Simulation summary

compound; space group; theory; calculated energy gap Eg in the insulating spin channel [eV]
rhombohedral F6HgKNa2; R3; DFT (r2SCAN); 4.51
monoclinic Ag3Br2F6Fe; C2; r2SCAN+U; 2.80